Computed values

Q: What does PET-OMAD-S (machine-learned potential) give for TaTi7SiC3 in No. 8?
A: The atomic volume is 14 Å^3/atom.

Q: What does DFT (PBE) give for GaInO3 in No. 148 (+1.12% shear, axes [1-100] and [11-20])?
A: The average electron effective mass is 0.17 m_e.

Q: What does DFT (PBEsol) give for Ni2LaGe2 in No. 139?
A: The c-axis resistivity–mean free path product is 9.625 10⁻¹⁶ Ω m².

Task: estimate the DFT (PBE) result for SnZrPb2O6 in No. 123.
Answer: ρ 8.334 g/cc, average nearest-neighbor distance ⟨dNN⟩ 2.235 Å, a-axis length 4.170 Å, c-axis lattice parameter 8.253 Å and Sn-site bond length averaged over the 6 nearest neighbours 2.069 Å

Q: What does PBE+U give for Cu2CrGeO5 in P4/nmm?
A: The total magnetic moment per atom is 0.2 Bohr magnetons per atom.

Q: What does rVV10 give for ordered CdS0.5Te0.25Se0.25 in No. 99?
A: The formation energy is -0.5 eV per atom.

Task: estimate the r2SCAN meta-GGA result for ordered Zr0.5Ti0.5O2 in No. 51 (under biaxial strain of -3% in the (001) plane).
Answer: wavenumber of the lowest-lying optical phonon at the Brillouin zone centre (negative if imaginary) -103.3 1/cm, direction-averaged optical dielectric constant 4.963 and n∞ (orientational average) 2.228
In the lab, Zr0.5Ti0.5O2 (Pbcn) shows a refractive index of 2.2 (film, at 500 nm).

Q: What does DFT (PBE) give for Bi2FeAlO6 in P4/mmm?
A: The DOS within ~0.2 eV of EF is 0.324 states/eV per atom and the spin polarisation near the Fermi level is -57.69 %.